Computed values

formula  space group  case  method  result
orthorhombic MnGeTe2  Pmmm, No. 47  -  rSCAN  magnetic moment 0.00 Bohr magnetons per atom
rhombohedral In2AlGaO6  R3, No. 146  [1-100]–[0001] shear strain: +2.25%  MACE-MPA-0 (machine-learned potential)  energy relative to the unstrained structure 1.259 meV per atom; τ_shear 1.623 GPa
trigonal CdIn2SnO4  P-3m1, No. 164  -  r2SCAN+rVV10  V/N 16.8 Å^3/atom
trigonal NbWAl10  P312, No. 149  (0001) in-plane biaxial strain of -0.75%  MACE-MPA-0 (machine-learned potential)  V/N 15.3 Å^3/atom